Computed values

[PBE+D3(BJ)] orthorhombic KAlTe₂ (#38): mass density = 4.269 g/cm^3, mean nearest-neighbor separation = 2.837 Å, lattice parameter a = 3.886 Å, b-axis lattice constant = 3.907 Å, lattice parameter c = 16.46 Å, average distance from the K site to its 5 nearest neighbors = 3.407 Å
[PBE+D3(BJ)] CaMgCl4 (C2/m), C2/m order with 67% unlike pairs: mass density = 2.296 g/cm^3, mean nearest-neighbor separation = 2.552 Å
[PBEsol] trigonal nickel disilicide (#164): mass density = 5.112 g/cm^3, mean nearest-neighbor separation = 2.349 Å, lattice parameter a = 2.851 Å, lattice parameter c = 5.300 Å, average distance from the Si site to its 3 nearest neighbors = 2.349 Å; vs measured: NiSi2 (Fm-3m): density 4.83 g/cm³
[PBEsol] monoclinic ordered Hf₀.₂₅Zr₀.₇₅O₂ (#15): mass density = 7.284 g/cm^3, mean nearest-neighbor separation = 2.067 Å, lattice parameter a = 7.156 Å, b-axis lattice constant = 20.66 Å, lattice parameter c = 5.060 Å, interaxial angle β in the conventional cell = 135.0 °